DFT results

Within r2SCAN+rVV10, from the optical spectrum, NaCl-type protactinium mononitride is found to have a Drude plasma frequency of 4.72 eV.

Pd3Se2 [R32] (wavelength: 550, thickness: 10) was studied in r2SCAN+rVV10, from the optical spectrum, where its Drude plasma frequency equals 3.48 eV.

Within r2SCAN+rVV10, from the optical spectrum, Ag3BiSe4 [C2/m] is found to have a Drude plasma frequency of 3.61 eV.

LiB6 [Pm-3m] was studied in r2SCAN, from the optical spectrum, where its Drude plasma frequency equals 5.12 eV.

Within r2SCAN, from the optical spectrum, Ni3Cu13 [Amm2] is found to have a Drude plasma frequency of 5.92 eV.

Within r2SCAN+rVV10, from the optical spectrum, Ba4Sn9Bi3 [R3m] is found to have a Drude plasma frequency of 3.04 eV.

Within r2SCAN+D4, from the optical spectrum, NbSe5 [Cmcm] is found to have a Drude plasma frequency of 3.33 eV.

Ta4W [I4/m] (wavelength: 1064, thickness: 10) was studied in PBEsol, from the optical spectrum, where its Drude plasma frequency equals 7.12 eV.